r²SCAN+U run on CuMn3O4 in C2/m finished: calculated density = 5.25 g/cm3, energy relative to the most stable decomposition products = 90 meV/atom, electronic DOS g(E_F) = 0.35 per eV per atom
DFT (r2SCAN) run on Ta2RhZn in P4/mmm finished: calculated density = 13.91 g/cm3, energy relative to the most stable decomposition products = 35 meV/atom, cohesive energy per atom = 6.06 eV atom⁻¹, electronic DOS g(E_F) = 0.50 per eV per atom